{"formula": "mercury niobium oxide (HgNbO3)", "sg": "P-1", "xc": "a learned potential, which relaxed it where DFT didn't", "V (MLIP-relaxed) [Å³/atom]": 14.89, "ML-potential formation energy at its own relaxed geometry [eV/atom]": -2.092, "MLIP E_hull (MLIP-relaxed structure) [meV atom⁻¹]": 48}
{"formula": "nickel beryllium aluminum phosphide (Ni2BeAlP)", "sg": "P3m1", "xc": "a learned potential, which relaxed it where DFT didn't", "V (MLIP-relaxed) [Å³/atom]": 11.48, "ML-potential formation energy at its own relaxed geometry [eV/atom]": -0.483, "MLIP E_hull (MLIP-relaxed structure) [meV atom⁻¹]": 101}